When GaSb [F-43m] (under [100] uniaxial tensile stress) is calculated with r²SCAN, the elastic strain energy per atom under a tensile strain of 1% is 0.6 meV atom⁻¹, the elastic strain energy per atom under a tensile strain of 2.5% is 3.6 meV atom⁻¹, the elastic strain energy per atom under a tensile strain of 5% is 14.6 meV atom⁻¹, the elastic strain energy per atom under a tensile strain of 7.5% is 33.0 meV atom⁻¹, the elastic strain energy per atom under a tensile strain of 10% is 58.5 meV atom⁻¹ and the elastic strain energy per atom under a tensile strain of 12.5% is 90.7 meV atom⁻¹.